{"compound": "AlCo2Ni", "space_group": "I4/mmm", "system": "[100], [001] shear strain component = +1.5%", "method": "GGA-PBEsol", "mean distance to the nearest neighbour [Å]": 2.475, "shortest distance from Ni to its first shell of neighbours [Å]": 2.474, "longest distance from Ni to its first shell of neighbours [Å]": 2.513}